- CFe$_{2}$MnV$_{3}$ in Fd$\bar{3}$m: GGA-PBEsol bulk elastic modulus 277 GPa
- AlO(NO3) in I-4: r2SCAN+rVV10 bulk elastic modulus 27 GPa